DFT results

Crystal & Space group & System & Theory & Remark & Lowest resonant phonon-scattering frequency (sharp or broad, from the scattering phase shifts) [THz] \\
\hline
wurtzite InN & - & H at an interstitial site (H$_{\mathrm{i}}$), charge state +1 & PBEsol (partly with r2SCAN force constants) + T-matrix & not checked against measurements; the defect's scattering is probably a little low; a charged defect's resonance can depend on the cell's size; from a small supercell, whose images affect the defect strongly; the host's gap nearly or wholly closes in this functional; rough, as an atom is too loosely held to be harmonic & 2.3 \\
C & Fd-3m & vacancy on C's site, charge +2 & PBEsol (partly with r2SCAN force constants) + T-matrix & not checked against measurements; from a small supercell, whose images affect the defect strongly; a lower structure may have been missed; this charge state may not be the stable one & 18 \\
ZnInGaO4 & R3m & Be on Ga's site, ordered model, charge +1 & PBEsol (partly with r2SCAN force constants) + T-matrix & not checked against measurements; the defect's scattering is probably a little low; a charged defect's resonance can depend on the cell's size; the real, disordered material conducts heat much less well & 2.1 \\
wurtzite AlN & P63mc & Si on N's site, charge -1 & PBEsol (partly with r2SCAN force constants) + T-matrix & not checked against measurements; the defect's scattering is probably a little low; a charged defect's resonance can depend on the cell's size; the change in the bonds probably reaches beyond the atoms calculated & 4.6 \\
alpha-Ga2O3 & R-3c & As on O's site, charge -1 & PBEsol (partly with r2SCAN force constants) + T-matrix & not checked against measurements; the defect's scattering is probably a little low; a charged defect's resonance can depend on the cell's size & 1.9 \\
diamond cubic Si & Fd-3m & Mn on Si's site, charge +1, 2 unpaired electrons & HSE06 (partly with r2SCAN force constants) + T-matrix & not checked against measurements; leaves out scattering by the defect's spin or reorientation; from a small supercell, whose images affect the defect strongly & 2.5 \\
diamond-cubic Ge & Fd-3m & interstitial Na, charge +1 & PBEsol (partly with r2SCAN force constants) + T-matrix & not checked against measurements; the host's gap nearly or wholly closes in this functional & 3.3 \\
monoclinic HfO2 & P21/c & Au on Hf's site, charge -3, Au relaxed off the site, like an interstitial beside a vacancy & PBEsol (partly with r2SCAN force constants) + T-matrix & not checked against measurements; the defect's scattering is probably a little low; a charged defect's resonance can depend on the cell's size; the host's anharmonic force constants fit less well than usual & 1.5 \\
alpha-Al$_{2}$O$_{3}$ & R$\bar{3}$c & substitutional As on the O site (As$_{\mathrm{O}}$), q = +5, As displaced from the lattice site on relaxation, similar to a vacancy–interstitial complex & PBEsol (partly with r2SCAN force constants) + T-matrix & not checked against measurements; the defect's scattering is probably a little low; a charged defect's resonance can depend on the cell's size; rough, as an atom is too loosely held to be harmonic & 1.6 \\
BN & F-43m & As on B's site, charge +1, 1 unpaired electron & r2SCAN + T-matrix & not checked against measurements; the defect's scattering is probably a little low; a charged defect's resonance can depend on the cell's size; leaves out scattering by the defect's spin or reorientation & 7.8 \\
zinc-blende GeSi & F-43m & In on Si's site, ordered model, charge -1 & HSE06 (partly with r2SCAN force constants) + T-matrix & not checked against measurements; the real, disordered material conducts heat much less well & 2.1 \\
zincblende AlP & - & substitutional Mo on the Al site (Mo$_{\mathrm{Al}}$), q = +1, 2 unpaired spins & HSE06 (partly with r2SCAN force constants) + T-matrix & not checked against measurements; the defect's scattering is probably a little low; a charged defect's resonance can depend on the cell's size; leaves out scattering by the defect's spin or reorientation & 2.9 \\